| Compound | Space group | Case | Functional | Remark | Result |
|---|---|---|---|---|---|
| TiAl (titanium aluminide) | P4/mmm | diffusion of interstitial S, parallel to [001] (fastest direction), S$_2$ pressure of 1 bar, dilute-solution approximation, ignoring compound precipitation | PBEsol + harmonic transition-state theory on rescaled r2SCAN geometries and vibrations | not checked against measurements; run without spin, though r2SCAN would give the crystal moments | log10 permeability in atoms/(m·s) at 800 °C 11.9 |
| Pd (palladium) | Fm-3m | diffusion of interstitial C, exposed to CH$_4$ and H$_2$ at 1 bar each, extrapolated from infinite dilution, ignoring compound formation | r2SCAN + harmonic transition-state theory | this method missed its lab check on diffusivities; run without spin, though r2SCAN would give the crystal moments; beyond the dilute limit, so only a formal value | log10 permeability in atoms/(m·s) at 800 °C 16.1 |
| NiAl (nickel monoaluminide) | Pm-3m | diffusion of interstitial S, exposed to H$_2$S and H$_2$ at 1 bar each, extrapolated from infinite dilution, ignoring compound formation | RPBE + harmonic transition-state theory on rescaled r2SCAN geometries and vibrations | not checked against measurements; the small cell strains the saddle, raising its energy | log10 permeability in atoms/(m·s) at 100 °C -40.6; log10 permeability in atoms/(m·s) at 400 °C -13.6; log10 permeability in atoms/(m·s) at 800 °C -1.0 |
| Ir (iridium) | Fm-3m | diffusion of interstitial B, exposed to B$_2$H$_6$ and H$_2$ at 1 bar each, extrapolated from infinite dilution, ignoring compound formation | r2SCAN+rVV10 + harmonic transition-state theory on rescaled r2SCAN geometries and vibrations | the same calculation in r2SCAN missed its lab check on diffusivities | log10 permeability in atoms/(m·s) at 100 °C -16.1 |
| RuSi (ruthenium monosilicide) | Pm-3m | diffusion of interstitial B, exposed to B$_2$H$_6$ and H$_2$ at 1 bar each, extrapolated from infinite dilution, ignoring compound formation | PBEsol + harmonic transition-state theory on rescaled r2SCAN geometries and vibrations | not checked against measurements | log10 permeability in atoms/(m·s) at 100 °C -28.4; log10 permeability in atoms/(m·s) at 400 °C -3.3; log10 permeability in atoms/(m·s) at 800 °C 8.5 |
| Cu (copper) | Fm-3m | diffusion of interstitial H, without tunneling correction, p(H$_2$) = 1 bar, dilute limit assumed, compound formation ignored | r2SCAN + harmonic transition-state theory | this method missed its lab check on activation energies | log10 permeability in atoms/(m·s) at 100 °C 8.1; log10 permeability in atoms/(m·s) at 400 °C 13.2; log10 permeability in atoms/(m·s) at 800 °C 15.5 |
| CoAl | Pm-3m | Cl migration by the interstitial mechanism, under 1 bar each of HCl and H2, as if the solution stayed dilute and no compound formed | r2SCAN + harmonic transition-state theory | not checked against measurements; run without spin, though r2SCAN would give the crystal moments; the small cell strains the interstitial, raising its energy; the small cell strains the saddle, raising its energy | log10 permeability in atoms/(m·s) at 100 °C -104.4; log10 permeability in atoms/(m·s) at 400 °C -50.2; log10 permeability in atoms/(m·s) at 800 °C -25.0 |
| NbAl$_3$ (niobium trialuminide) | I4/mmm | diffusion of interstitial O, fastest diffusion direction, in the (001) plane, p(H$_2$O) = p(H$_2$) = 1 bar, assuming a dilute solution and no compound formation | PBEsol + harmonic transition-state theory on rescaled r2SCAN geometries and vibrations | not checked against measurements | log10 permeability in atoms/(m·s) at 100 °C 0.8; log10 permeability in atoms/(m·s) at 400 °C 9.6; log10 permeability in atoms/(m·s) at 800 °C 13.7 |
| Ni | Fm-3m | C migration by the interstitial mechanism, ferromagnetic, under 1 bar each of CH4 and H2, as if the solution stayed dilute and no compound formed | RPBE + harmonic transition-state theory | this method missed its lab check on diffusivities | log10 permeability in atoms/(m·s) at 100 °C -16.0; log10 permeability in atoms/(m·s) at 400 °C 3.9; log10 permeability in atoms/(m·s) at 800 °C 13.4 |
| Al1 Os1 | Pm-3m | diffusion of interstitial N, exposed to NH$_3$ and H$_2$ at 1 bar each, extrapolated from infinite dilution, ignoring compound formation | r2SCAN + harmonic transition-state theory | not checked against measurements | log10 permeability in atoms/(m·s) at 100 °C -24.6; log10 permeability in atoms/(m·s) at 400 °C -2.8; log10 permeability in atoms/(m·s) at 800 °C 7.5 |
| Ru (ruthenium) | P6$_3$/mmc | diffusion of interstitial N, fastest direction: [001], at 1 bar NH$_3$ and 1 bar H$_2$, dilute limit, compound formation neglected | RPBE + harmonic transition-state theory on rescaled r2SCAN geometries and vibrations | the same calculation in r2SCAN missed its lab check on diffusivities | log10 permeability in atoms/(m·s) at 100 °C -24.1; log10 permeability in atoms/(m·s) at 400 °C -2.8; log10 permeability in atoms/(m·s) at 800 °C 7.2 |
| CuAl$_2$ (copper dialuminide) | I4/mcm | diffusion of interstitial N, parallel to [001] (fastest direction), N$_2$ pressure of 1 bar, dilute-solution approximation, ignoring compound precipitation | r2SCAN+rVV10 + harmonic transition-state theory on rescaled r2SCAN geometries and vibrations | not checked against measurements; beyond the dilute limit, so only a formal value | log10 permeability in atoms/(m·s) at 100 °C 15.1; log10 permeability in atoms/(m·s) at 400 °C 16.4; log10 permeability in atoms/(m·s) at 800 °C 17.1 |
| Ta$_2$N (ditantalum nitride) | P-31m | diffusion of interstitial F, fastest diffusion direction, in the (001) plane, p(HF) = p(H$_2$) = 1 bar, assuming a dilute solution and no compound formation | RPBE + harmonic transition-state theory on rescaled r2SCAN geometries and vibrations | not checked against measurements; reaching this path from the most stable site may cost more | log10 permeability in atoms/(m·s) at 100 °C -33.5; log10 permeability in atoms/(m·s) at 400 °C -10.9; log10 permeability in atoms/(m·s) at 800 °C -0.4 |
| Ni3Si | Pm-3m | H migration by the interstitial mechanism, no tunneling, under 1 bar of H2, as if the solution stayed dilute and no compound formed | r2SCAN+rVV10 + harmonic transition-state theory on rescaled r2SCAN geometries and vibrations | not checked against measurements; beyond the dilute limit, so only a formal value | log10 permeability in atoms/(m·s) at 100 °C 2.8 |
| NiSi (nickel monosilicide) | Pnma | diffusion of interstitial Cl, in its stable configuration Cl displaces Si and occupies its site, along [010], where diffusion is fastest, HCl and H$_2$ partial pressures of 1 bar each, dilute limit assumed, compound formation neglected | r2SCAN + harmonic transition-state theory | not checked against measurements; the small cell strains the interstitial, raising its energy; the small cell strains the saddle, raising its energy; one saddle of the network is mostly a move of host atoms, with an assumed prefactor; an unconverged hop may be higher; a lower path may have been missed; reaching this path from the most stable site may cost more | log10 permeability in atoms/(m·s) at 100 °C -81.1; log10 permeability in atoms/(m·s) at 400 °C -37.2; log10 permeability in atoms/(m·s) at 800 °C -16.8 |
| TiSi2 | Cmcm | F migration by the interstitial mechanism, in the fastest direction, along [001], under 1 bar each of HF and H2, as if the solution stayed dilute and no compound formed | PBEsol + harmonic transition-state theory on rescaled r2SCAN geometries and vibrations | not checked against measurements | log10 permeability in atoms/(m·s) at 100 °C -33.0; log10 permeability in atoms/(m·s) at 400 °C -10.5; log10 permeability in atoms/(m·s) at 800 °C 0.1 |
| W (tungsten) | Im-3m | diffusion of interstitial B, exposed to B$_2$H$_6$ and H$_2$ at 1 bar each, extrapolated from infinite dilution, ignoring compound formation | r2SCAN + harmonic transition-state theory | this method missed its lab check on diffusivities | log10 permeability in atoms/(m·s) at 100 °C -24.8; log10 permeability in atoms/(m·s) at 400 °C -1.4; log10 permeability in atoms/(m·s) at 800 °C 9.5 |
| TiSi (titanium monosilicide) | Pnma | diffusion of interstitial N, fastest direction: [010], at 1 bar NH$_3$ and 1 bar H$_2$, dilute limit, compound formation neglected | r2SCAN+rVV10 + harmonic transition-state theory on rescaled r2SCAN geometries and vibrations | not checked against measurements | log10 permeability in atoms/(m·s) at 100 °C -4.7; log10 permeability in atoms/(m·s) at 400 °C 7.9; log10 permeability in atoms/(m·s) at 800 °C 14.0 |
| Rh (rhodium) | Fm-3m | diffusion of interstitial N, P_N$_2$ = 1 bar, hypothetical dilute solution with compound formation suppressed | RPBE + harmonic transition-state theory on rescaled r2SCAN geometries and vibrations | the same calculation in r2SCAN missed its lab check on diffusivities | log10 permeability in atoms/(m·s) at 100 °C -23.9; log10 permeability in atoms/(m·s) at 400 °C -5.2; log10 permeability in atoms/(m·s) at 800 °C 3.6 |
| WC (tungsten carbide) | P-6m2 | diffusion of interstitial O, parallel to [001] (fastest direction), O$_2$ pressure of 1 bar, dilute-solution approximation, ignoring compound precipitation | RPBE + harmonic transition-state theory on rescaled r2SCAN geometries and vibrations | not checked against measurements; a lower path may have been missed | log10 permeability in atoms/(m·s) at 100 °C -53.3; log10 permeability in atoms/(m·s) at 400 °C -21.4; log10 permeability in atoms/(m·s) at 800 °C -6.6 |
| Co | Fm-3m | C migration by the interstitial mechanism, ferromagnetic, under 1 bar each of CH4 and H2, as if the solution stayed dilute and no compound formed | r2SCAN + harmonic transition-state theory on rescaled RPBE geometries and vibrations | the same calculation in RPBE missed its lab check on diffusivities; this functional tends to overestimate metals' moments | log10 permeability in atoms/(m·s) at 100 °C -27.7; log10 permeability in atoms/(m·s) at 400 °C -2.6; log10 permeability in atoms/(m·s) at 800 °C 9.3 |
| Ta | Im-3m | C migration by the interstitial mechanism, under 1 bar each of CH4 and H2, as if the solution stayed dilute and no compound formed | r2SCAN + harmonic transition-state theory | this method missed its lab check on diffusivities; beyond the dilute limit, so only a formal value | log10 permeability in atoms/(m·s) at 100 °C 11.0; log10 permeability in atoms/(m·s) at 400 °C 18.5; log10 permeability in atoms/(m·s) at 800 °C 22.2 |
| Al3 Ru2 | I4/mmm | diffusion of interstitial Cl, fastest diffusion direction, in the (001) plane, p(HCl) = p(H$_2$) = 1 bar, assuming a dilute solution and no compound formation | r2SCAN + harmonic transition-state theory | not checked against measurements; reaching this path from the most stable site may cost more | log10 permeability in atoms/(m·s) at 100 °C -77.4; log10 permeability in atoms/(m·s) at 400 °C -35.5; log10 permeability in atoms/(m·s) at 800 °C -15.9 |
| AuAl$_2$ (purple plague) | Fm-3m | diffusion of interstitial H, without tunneling correction, p(H$_2$) = 1 bar, dilute limit assumed, compound formation ignored | r2SCAN+rVV10 + harmonic transition-state theory on rescaled r2SCAN geometries and vibrations | not checked against measurements; rough, as the barrier is comparable to kT | log10 permeability in atoms/(m·s) at 100 °C 4.9; log10 permeability in atoms/(m·s) at 400 °C 11.2; log10 permeability in atoms/(m·s) at 800 °C 14.1 |
| WN (tungsten mononitride) | Pm-3m | diffusion of interstitial F, at rest F takes a site of N and pushes that atom out, under 1 bar each of HF and H2, as if the solution stayed dilute and no compound formed | PBEsol + harmonic transition-state theory on rescaled r2SCAN geometries and vibrations | not checked against measurements; the lowest interstitial has a host atom off its site, which may take a high barrier to reach; in the undisturbed crystal it would dissolve less, bind to vacancies much more strongly and perhaps move faster; a lower path may have been missed; reaching this path from the most stable site may cost more | log10 permeability in atoms/(m·s) at 100 °C -69.5; log10 permeability in atoms/(m·s) at 400 °C -30.7; log10 permeability in atoms/(m·s) at 800 °C -12.7 |
| V (vanadium) | Im-3m | diffusion of interstitial N, P_N$_2$ = 1 bar, hypothetical dilute solution with compound formation suppressed | RPBE + harmonic transition-state theory on rescaled r2SCAN geometries and vibrations | the same calculation in r2SCAN missed its lab check on diffusivities; run without spin, though r2SCAN would give the crystal moments; beyond the dilute limit, so only a formal value | log10 permeability in atoms/(m·s) at 100 °C 32.4; log10 permeability in atoms/(m·s) at 400 °C 26.0; log10 permeability in atoms/(m·s) at 800 °C 23.1 |
| TaN (tantalum nitride) | P-62m | diffusion of interstitial Cl, at rest Cl takes a site of N and pushes that atom out, in the fastest direction, nearly isotropic, under 1 bar each of HCl and H2, as if the solution stayed dilute and no compound formed | r2SCAN+rVV10 + harmonic transition-state theory on rescaled r2SCAN geometries and vibrations | not checked against measurements; the small cell strains the interstitial, raising its energy; the small cell strains the saddle, raising its energy; one saddle of the network is mostly a move of host atoms, with an assumed prefactor; a lower path may have been missed | log10 permeability in atoms/(m·s) at 100 °C -141.0; log10 permeability in atoms/(m·s) at 400 °C -70.4; log10 permeability in atoms/(m·s) at 800 °C -37.5 |
| RhAl (rhodium aluminide) | Pm-3m | diffusion of interstitial Cl, exposed to HCl and H$_2$ at 1 bar each, extrapolated from infinite dilution, ignoring compound formation | r2SCAN+rVV10 + harmonic transition-state theory on rescaled r2SCAN geometries and vibrations | not checked against measurements; the small cell strains the interstitial, raising its energy; the small cell strains the saddle, raising its energy | log10 permeability in atoms/(m·s) at 100 °C -98.1; log10 permeability in atoms/(m·s) at 400 °C -46.7; log10 permeability in atoms/(m·s) at 800 °C -22.7 |
| Pt (platinum) | Fm-3m | diffusion of interstitial O, exposed to H$_2$O and H$_2$ at 1 bar each, extrapolated from infinite dilution, ignoring compound formation | PBEsol + harmonic transition-state theory on rescaled r2SCAN geometries and vibrations | the same calculation in r2SCAN missed its lab check on diffusivities; run without spin, though r2SCAN would give the crystal moments | log10 permeability in atoms/(m·s) at 100 °C -56.0; log10 permeability in atoms/(m·s) at 400 °C -21.7; log10 permeability in atoms/(m·s) at 800 °C -5.7 |
| Al3Sc | Pm-3m | S migration by the interstitial mechanism, under 1 bar of S2, as if the solution stayed dilute and no compound formed | RPBE + harmonic transition-state theory on rescaled r2SCAN geometries and vibrations | not checked against measurements | log10 permeability in atoms/(m·s) at 100 °C -14.3; log10 permeability in atoms/(m·s) at 400 °C -0.1; log10 permeability in atoms/(m·s) at 800 °C 6.5 |
| TiAl$_3$ (titanium trialuminide) | I4/mmm | diffusion of interstitial B, fastest diffusion direction, in the (001) plane, p(B$_2$H$_6$) = p(H$_2$) = 1 bar, assuming a dilute solution and no compound formation | r2SCAN+rVV10 + harmonic transition-state theory on rescaled r2SCAN geometries and vibrations | not checked against measurements | log10 permeability in atoms/(m·s) at 100 °C -2.3 |
| Mo (molybdenum) | Im-3m | diffusion of interstitial N, exposed to NH$_3$ and H$_2$ at 1 bar each, extrapolated from infinite dilution, ignoring compound formation | r2SCAN+rVV10 + harmonic transition-state theory on rescaled r2SCAN geometries and vibrations | the same calculation in r2SCAN missed its lab check on diffusivities | log10 permeability in atoms/(m·s) at 100 °C -3.1; log10 permeability in atoms/(m·s) at 400 °C 8.8; log10 permeability in atoms/(m·s) at 800 °C 14.6 |